DFT results

* Fe4Ge, thin (110)-oriented layer, thickness ~9 Å, Co replacing the outermost Fe atoms: DFT-HSE06 (remark: doubtful) E_vac − EF 4.03 eV
* (010) La6GeTe3S2 surface [C2/m], d_slab = 19.3 Å: DFT (LDA) E_vac − EF 2.87 eV
* Ti8C5O3 [R-3m], V_{O}^× defect, 32-atom simulation cell: PBEsol+DMFT highest long-lived on-site d-electron moment in the paramagnetic (PM) phase 0.074 μB, maximum short-time (τ = 0) d-shell moment 1.525 μB
* Hf2TiSe6 [P-31m], sheet, 2 layers: r2SCAN+D3(BJ) electron affinity χ 5.29 eV
* AgCd2GaSe4 [Cm], (010) surface, 8.4 Å film: DFT-r2SCAN ionisation energy 5.75 eV
* Pd3NiSi3Ge [Pm]: PET-OMat-S (machine-learned potential) Hill shear modulus 51.51 GPa, Young's modulus (Voigt–Reuss–Hill average) 137.7 GPa, maximum phonon frequency at Γ (simulation cell) 382.1 cm^-1, ΔH_mix relative to Pd3NiGe4 (Pm) and Pd3NiSi4 (Pm) 4.023 meV per atom, ν (Hill average) 0.336, longitudinal acoustic velocity (polycrystalline average) 5.265 km/s
* La3SeO3 [R-3]: r2SCAN+D4 computed widest gap in the density of states around EF 2.545 eV, computed HOMO-LUMO gap 0.306 eV
* cubic CaSiO3 perovskite [Pm-3m]: DFT-r2SCAN longitudinal acoustic velocity (polycrystalline average) 10.55 km/s, transverse acoustic velocity vT in polycrystalline form 6.350 km/s, elastic-constant Debye temperature TD 1001 K; vs measured: CaSiO3 (wollastonite, P-1): longitudinal speed of sound = 7.48 km/s, transverse speed of sound = 4.26 km/s, Debye temperature = 594 K (from elastic constants)
* (110) ordered Hf0.5Zr1.5Au surface [P4mm], d_slab = 4.6 Å: DFT-HSE06 E_vac − EF 4.07 eV
* RaBe2P2 [I4/mmm]: PET-MAD-S 1.6 (machine-learned potential) E_f -0.77 eV per atom
* (110) FePd2Zn surface [P4/mmm], d_slab = 3.9 Å: HSE12s net spin moment 0.97 μB per atom
* MgPd8 [I4/mmm]: DFT-r2SCAN volume per atom 15.0 Å³/atom